A surface Ru atom (bonded to 9 Ru, and to 2 C of the adsorbate; 0.1 Å above the adsorbate-free surface's top heavy atom) beside intact adsorbed Mo(C6H6)2 on bare Ru(0001) (coverage 0.99 per nm²) was studied in PBEsol ΔSCF on r2SCAN+rVV10 geometries (remark: its lab check passed, but had no case like this; partly dissociated, with a bond stretched by over 18%; at best metastable, as a reacted form is lower), where its Ru 3d5/2 binding energy (referenced to the Fermi level, calibrated to one measured line) equals 279.74 eV and its EB(Ru 3d5/2) − EB(substrate Ru 3d5/2) equals -0.25 eV.